r2SCAN+rVV10 run on TaSr2RbO5 in Immm finished: ΔE_f = -3.05 eV per atom
SCAN run on Al6Cu4CaSr in P6/mmm (remark: doubtful: it includes the strain energy of another functional's geometry) finished: ΔE_f = -0.36 eV per atom
mBEEF run on Ag3Rh2Mg4 in P-3m1 (remark: doubtful: it includes the strain energy of another functional's geometry) finished: ΔE_f = -0.37 eV per atom
HSE06 run on Ca4Se3 in R-3m (remark: doubtful: it includes the strain energy of another functional's geometry) finished: ΔE_f = -1.85 eV per atom
SevenNet-l3i5+D3(BJ) (machine-learned potential) run on BiHg3AgO6 in R-3c finished: ΔE_f = -0.47 eV per atom
N12 run on PtHf3Se8 in C2/m (remark: doubtful: it includes the strain energy of another functional's geometry) finished: ΔE_f = -0.99 eV per atom
r2SCAN run on Zn8Mg2Se2Te3S5 in Pm finished: ΔE_f = -0.92 eV per atom
r2SCAN+D3(BJ)-ATM run on LuKO2 in P6_3/mmc finished: ΔE_f = -3.07 eV per atom
HSE06 run on Mn4Al3Zn in I4/mmm (remark: doubtful) finished: ΔE_f = -0.11 eV per atom
PET-OMAD-S (machine-learned potential) run on AlHf3N in Cmcm finished: ΔE_f = -1.04 eV per atom
r2SCAN run on NbRb3SeSTe2 in Cm finished: ΔE_f = -1.20 eV per atom
MACE-MPA-0 (machine-learned potential) run on Co3FeLa2As2N2 in Cm finished: ΔE_f = -0.76 eV per atom
r2SCAN+rVV10 run on AuScBaS3 in P2_1/m (remark: doubtful: it includes the strain energy of another functional's geometry) finished: ΔE_f = -1.79 eV per atom
PBEsol run on GaIrFeHf in F-43m finished: ΔE_f = -0.59 eV per atom
HSE06 run on LaC8 in P6/mmm finished: ΔE_f = -0.11 eV per atom
HSE06 run on WTi5Ge2Si2 in Cmmm (remark: doubtful: it includes the strain energy of another functional's geometry) finished: ΔE_f = -0.39 eV per atom
PET-OMat-S (machine-learned potential) run on Ti8Al2C3N3 in P3m1 finished: ΔE_f = -1.17 eV per atom
PBEsol run on B3P2As in P3m1 finished: ΔE_f = -0.28 eV per atom
BEEF-vdW run on Hg3CdSn4Se8 in R3m finished: ΔE_f = -0.20 eV per atom
MS0 run on Sn6Te3Se2 in C2/m (remark: doubtful: it includes the strain energy of another functional's geometry) finished: ΔE_f = -0.14 eV per atom
r2SCAN run on Ag2Ba2S2Se in C2/m finished: ΔE_f = -1.42 eV per atom
WC run on CrAgBaTe3 in P2_1/m (remark: doubtful: it includes the strain energy of another functional's geometry) finished: ΔE_f = -0.69 eV per atom
revTPSS run on Pd2Ca3BaO6 in C2 (remark: doubtful: it includes the strain energy of another functional's geometry) finished: ΔE_f = -2.07 eV per atom
LDA run on Sn2AgAs3 in Cc finished: ΔE_f = 0.03 eV per atom